{"compound": "CaPb2Cl6", "space_group": "P42/mnm", "method": "r2SCAN+rVV10", "per-atom electron population of the occupied Pb(6s) states": 2.0, "occupied Pb 6s band centre relative to the VBM [eV]": -5.93, "per-atom electron population of the occupied Pb(6p) states": 1.2, "per-atom electron population of the occupied Cl(3p) states": 5.6, "occupied Cl 3p band centre relative to the VBM [eV]": -1.94}
{"compound": "Au2GeTe2", "space_group": "P21/c", "method": "r2SCAN+rVV10", "distance to the convex hull [meV atom⁻¹]": 109, "cohesive energy [eV per atom]": 3.29, "crystallographic density Dx [g/cm^3]": 8.36, "energy of formation including the spin-orbit interaction [eV per atom]": 0.056}
{"compound": "CeNi12B6", "space_group": "Cmc21", "method": "r2SCAN", "shortest Ni–B bond length [angstrom]": 1.98, "shortest Ce–Ni bond length [angstrom]": 3.03}
{"compound": "CaLaNi2P2", "space_group": "P-3m1", "method": "r2SCAN", "N_3d(EF) of Ca in states/(eV·Ca atom)": 0.14, "N_5d(EF) of La in states/(eV·La atom)": 0.35, "N_4f(EF) of La in states/(eV·La atom)": 0.044, "N_3d(EF) of Ni in states/(eV·Ni atom)": 0.41, "N_3p(EF) of P in states/(eV·P atom)": 0.23}
{"compound": "Ca8NiPd2", "space_group": "Cm", "method": "r2SCAN", "V/N [A^3/atom]": 30.7}
{"compound": "Sc5Ni2Te", "space_group": "I4/mcm", "method": "r2SCAN", "average net Bader charge per Sc atom [e]": 1.27, "average net Bader charge per Ni atom [e]": -2.23, "average net Bader charge per Te atom [e]": -1.88}
{"compound": "La3Pd7Sb4", "space_group": "C2/m", "method": "r2SCAN", "density of states at the Fermi energy including spin-orbit interaction [per eV per atom]": 0.48}
{"compound": "CrMn5Co2", "space_group": "I4/mmm", "method": "r2SCAN", "imaginary part of the dielectric constant due to interband transitions at 0.5 eV": 23, "imaginary part of the dielectric constant due to interband transitions at 0.75 eV": 27, "imaginary part of the dielectric constant due to interband transitions at 1 eV": 29, "imaginary part of the dielectric constant due to interband transitions at 1.25 eV": 34, "imaginary part of the dielectric constant due to interband transitions at 1.5 eV": 28, "imaginary part of the dielectric constant due to interband transitions at 2 eV": 24}
{"compound": "MgCo2Al3", "space_group": "P4/mmm", "method": "r2SCAN", "maximum ρλ over the transport axes [×10⁻¹⁶ Ω m²]": 15.9, "degree of transport spin polarisation [%]": 65}
{"compound": "Ba3SiO", "space_group": "Imma", "method": "r2SCAN+rVV10", "pressure coefficient of the band gap dE_g/dP [meV/GPa]": -28.8, "theoretical volume deformation potential of the band gap aV [eV]": 1.24, "theoretical dE_g^dir/d ln V [eV]": 1.24, "modulus of hydrostatic compression [GPa]": 43.1}
{"compound": "Mg2Rh3Si", "space_group": "Cmmm", "method": "r2SCAN", "CIELAB lightness": 77, "CIELAB a*": 0.00, "CIE 1976 b* coordinate": 3, "CIELAB chroma C*": 3}
{"compound": "CsKCd2BiSb", "space_group": "P3m1", "method": "r2SCAN+rVV10", "electric field gradient Vzz at Cs [×10²¹ V/m²]": -4.73, "ηQ(Cs)": 0.00, "modulus of the cesium nuclear quadrupole coupling e²Qq/h [MHz]": 0.392, "highest ν_NQR(Cs) [MHz]": 0.084, "electric field gradient Vzz at K [×10²¹ V/m²]": -0.10, "ηQ(K)": 0.00}
{"compound": "Pb4Zr3TiO12", "space_group": "P1", "method": "r2SCAN", "11 component of the elastic stiffness tensor in Voigt notation [GPa]": 198, "12 component of the elastic stiffness tensor in Voigt notation [GPa]": 43.4, "13 component of the elastic stiffness tensor in Voigt notation [GPa]": 58.2, "22 component of the elastic stiffness tensor in Voigt notation [GPa]": 130, "23 component of the elastic stiffness tensor in Voigt notation [GPa]": 39.6, "33 component of the elastic stiffness tensor in Voigt notation [GPa]": 200}
{"compound": "K2Cd2SnTe4", "space_group": "C2/m", "method": "r2SCAN+rVV10 shifted to the HSE06 gap", "theoretical offset of the absorption onset above the band gap [eV]": 0.63, "threshold energy for direct absorption of 10 per micrometer [eV]": 2.53, "direct absorption coefficient at 589 nm [per μm]": 1.2, "ideal solar cell efficiency η (thickness L = 0.5 μm, direct absorption) [%]": 16.1}
{"compound": "Ni4Cu2Al", "space_group": "P21/m", "method": "r2SCAN", "V/N [A^3/atom]": 11.0}
{"compound": "Ba6Pd2Zn", "space_group": "P-31m", "method": "r2SCAN", "ΔHf [eV per atom]": -0.32}